Computed values

Crystal	System	Theory	Remark	A_iso(183W) of the atom with the highest spin population, q = -1 [MHz]
V_S–2H complex near the a-HfO₂/monolayer WS₂ interface	1.5 Å into the monolayer WS2 from interface 1	HSE06+D3(BJ)	one site in one model; this method missed its lab check	-29.9